Calculations on a Zn atom (bonded to 5 O; to 4 O without the defect; 2.49 Å from the defect) at interstitial H (charge -1; as a hydroxyl; nearest metals Zn at 2.4 Å, Zn at 2.5 Å, Zn at 2.5 Å, Zn at 2.5 Å and In at 3.1 Å) in amorphous In-Zn mixed oxide with a molar In-to-Zn ratio of 1:2 with LAK on r2SCAN geometries (remark: such values missed their lab check; a learned potential made the glass; it may ionize in a larger cell; metals trap two of the electrons, and in HSE06 such forms are almost never as stable as charge +1; includes a lasting rearrangement of the glass) yield a ⁶⁷Zn NQCC (C_Q) of -18.4 MHz.

With HSE06 on r2SCAN geometries, we obtain for a Zn atom (bonded to 3 O and 1 H; to 4 O without the defect; 1.73 Å from the defect) at an O vacancy holding one H (charge +1; as H on metal; the missing O was bonded to 1 In and 3 Zn; nearest metals Zn at 2.1 Å, Zn at 2.2 Å, Zn at 2.4 Å, In at 2.4 Å and Zn at 3.1 Å) in amorphous In-Zn mixed oxide with a molar In-to-Zn ratio of 1:5 (remark: such values missed their lab check; a learned potential made the glass) a ⁶⁷Zn NQCC (C_Q) of 14.0 MHz.

With HSE06 on r2SCAN geometries, we obtain for a Zn atom (bonded to 4 O at 1.85 to 2.14 Å) in amorphous Ga-Zn oxide (Ga:Zn = 1:1) (defect-free, quenched sample 7) (remark: such values missed their lab check; a learned potential made the glass) a ⁶⁷Zn NQCC (C_Q) of 37.9 MHz.